Calculated properties

| Compound | Space group | Case | Functional | Result |
|---|---|---|---|---|
| FeB-type titanium monoboride | - | +3.38% shear, axes [001] and [010] | DFT (PBEsol) | mean distance to the nearest neighbour 2.049 Å; shortest distance from B to its first shell of neighbours 1.785 Å; longest distance from B to its first shell of neighbours 1.824 Å |
| ScInAlGaN4 | Imma | +1.6% biaxial strain in the (010) plane, other dimensions held | PET-OMat-S (machine-learned potential) | energy relative to the unstrained cell 7.895 meV/atom; mean in-plane stress, positive in tension 7.177 GPa |
| hexagonal Mg2AsTe2 | P63/mmc | - | TPSS | calculated band gap 0.0 eV |
| Fe2Co5Ni | P4/mmm | - | PET-OMat-S (machine-learned potential) | volume 11 Å³ per atom |